Al₂Ni₄MoNb [P4/mmm], +4.5% shear, axes [001] and [100] / LAK / density of electronic states g(E) within roughly 0.2 eV on either side of the Fermi level 0.520 states/eV per atom / strain energy 8.222 meV atom⁻¹ / σ_shear 4.383 GPa